When AuHf₂O₆Sc [Pmm2] is calculated with DFT-LDA, the calculated Eg is 1.4 eV.
When Al₂Ru [I4/mmm] is calculated with MACE-MPA-0 (machine-learned potential), the formation energy from the elements is -0.7 eV per atom.
We ran TPSS on C₃Sn₂Ti [P3m1] and found that its D(E) averaged from about 0.2 eV below to about 0.2 eV above EF is 0.504 states/eV per atom.
We ran DFT (PBE) on CHf₂N₂V [P3m1] and found that its c-axis resistivity scaling figure of merit (ρ0λ) is 24.53 10⁻¹⁶ Ω m².